pristine Mo(110), surface Mo atom (bonded to 10 Mo, and to Cl of the adsorbate; level with the adsorbate-free surface's top heavy atom; one of 5 alike) beside reacted SiH2Cl2 (split into SiH2 (on Mo) and 2 × Cl (on Mo)), coverage 0.89 per nm²; r2SCAN on r2SCAN+rVV10 geometries (remark: other products may be lower); Bader effective charge of molybdenum in the ground state: 0.13 e; QTAIM charge of Mo in the presence of the core hole, including the hole's charge: -0.30 e; range of initial-state Mo 3d5/2 core-level shifts among like atoms (max − min): 0.10 eV